Computed values

Mn4C5 in I4/m was studied in HSE06 hybrid DFT, where its volume equals 9.5 Å³ per atom.

RuTa2N in P-6m2 was studied in r2SCAN+rVV10, where its density of states within about 0.2 eV of the Fermi level equals 0.851 states/eV per atom, its mean Fermi velocity equals 2.956 10⁵ m/s, its Drude plasma energy (mean over directions) equals 4.583 eV, its Drude plasma energy (in the basal plane) equals 5.317 eV, its Drude plasma energy (along c) equals 2.547 eV and its resistivity times mean free path, ρλ (mean over directions) equals 9.244 10⁻¹⁶ Ω m².